DFT results

- AuCN in No. 183: rev-vdW-DF2 V/N 17 Å3/atom
- Li2TcCl6 in No. 12: r2SCAN meta-GGA D_calc 2.65 g cm⁻³, formation energy with respect to competing phases -43 meV atom⁻¹, cohesion energy 3.42 eV per atom
- LaAl2 in I41/amd: r2SCAN meta-GGA V/N 26 Å3/atom
- SnGeS2 in No. 6: optB86b-vdW formation energy per atom -0.4 eV per atom
- K2MgCrF6 in No. 65: r2SCAN+U formation energy per atom -3.2 eV per atom
- Cs2CdNiF6 in No. 225: r2SCAN+U largest site-resolved magnetic moment 1.76 Bohr magnetons, saturation magnetisation μ_0M_s 0.00 T, energy by which FM order is favored over the best competing order -3 meV per magnetic atom
- Mn2B in No. 140: DFT (PBE) formation energy per atom -0.4 eV per atom; vs experimental value: formation enthalpy = -91.6 kJ/mol (tetragonal, 298 K)
- NaHgAs in No. 186: r2SCAN meta-GGA V/N 22 Å3/atom
- NaSrTiRuO6 in No. 12: r2SCAN+rVV10 formation energy per atom -2.5 eV per atom
- Ca2TaVO6 in No. 14: DFT (PBE) D_calc 5.73 g cm⁻³, formation energy with respect to competing phases -5 meV atom⁻¹, cohesion energy 6.48 eV per atom, total DOS at the Fermi energy 0.54 per eV per atom
- Fe3NiAs4 in No. 11: r2SCAN meta-GGA largest site-resolved magnetic moment 2.17 Bohr magnetons, saturation magnetisation μ_0M_s 0.00 T, abs((N_↑ − N_↓)/(N_↑ + N_↓)) at EF 0.0 %, energy by which FM order is favored over the best competing order -130 meV per magnetic atom
- PbBiO(AsO4) in C2/m: HSE06 hybrid DFT computed smallest valence-to-conduction band separation at the same k-point 3.79 eV
- Ca5B3CN5 in I4mm: r2SCAN+rVV10 computed band gap 1.6 eV
- BiRhO3 in No. 62: r2SCAN+rVV10 G 70 GPa, modulus of elasticity in tension 189 GPa
- Li2MnBN4 in No. 82: DFT (PBE) D_calc 2.98 g cm⁻³, formation energy with respect to competing phases 266 meV atom⁻¹, cohesion energy 4.67 eV per atom
- ScNiGe in No. 194: r2SCAN meta-GGA D_calc 6.32 g cm⁻³, formation energy with respect to competing phases 67 meV atom⁻¹, cohesion energy 4.97 eV per atom, total DOS at the Fermi energy 0.44 per eV per atom
- CsK2Bi in No. 225: HSE06 hybrid DFT computed band gap 0.9 eV
- Gd6Te2S7 in No. 162: r2SCAN+D3 largest site-resolved magnetic moment 6.96 Bohr magnetons, saturation magnetisation μ_0M_s 0.00 T, energy by which FM order is favored over the best competing order -2 meV per magnetic atom
- HgSeS2 in No. 15: a fit to the RPA's screening (on r2SCAN's bands) screening parameter μ 1.21 Å⁻¹
- Na3Co2O5 in C2/m: r2SCAN+U formation energy per atom -1.4 eV per atom
- Sr3Al2N4 in No. 52: HSE06 hybrid DFT formation energy per atom -1.0 eV per atom
- CsPO3 in No. 14: HSE06 hybrid DFT computed smallest valence-to-conduction band separation at the same k-point 7.13 eV
- Cr3Mn3BP2 in No. 189: DFT (PBE) V/N 11 Å3/atom
- rock salt EuSe: DFT (PBE) D_calc 6.73 g cm⁻³, formation energy with respect to competing phases -468 meV atom⁻¹, cohesion energy 4.33 eV per atom, total DOS at the Fermi energy 0.41 per eV per atom; vs experimental value: density = 6.45 g/cm³ (halite), cohesive energy = 861.8 kJ/mol (atomisation enthalpy at 298.15 K, weighted average of three measurements, Knudsen effusion mass spectrometry)
- Bi2Se2S in No. 62: r2SCAN+rVV10 V/N 28 Å3/atom
- Cs2Nb3O5Cl7 in No. 15: r2SCAN+rVV10 G 19 GPa, modulus of elasticity in tension 47 GPa
- CrCl in P4/nmm: r2SCAN+U V/N 22 Å3/atom
- SrCuScSe3 in No. 63: r2SCAN+rVV10 decomposition energy for Se(s) loss 0.85 eV per Se atom, first-step mass loss due to Se release 9.1 %
- Na6MgSe3S in No. 186: r2SCAN+rVV10 V/N 24 Å3/atom
- AgSbO3 in No. 204: r2SCAN meta-GGA net spin moment 0.0 μB per atom
- MgFe3C in No. 166: r2SCAN meta-GGA largest site-resolved magnetic moment 2.40 Bohr magnetons, saturation magnetisation μ_0M_s 0.00 T, abs((N_↑ − N_↓)/(N_↑ + N_↓)) at EF 0.0 %, energy by which FM order is favored over the best competing order -72 meV per magnetic atom
- K4Nb4V2O17 in No. 164: r2SCAN+rVV10 D_calc 3.96 g cm⁻³, formation energy with respect to competing phases 30 meV atom⁻¹, cohesion energy 6.03 eV per atom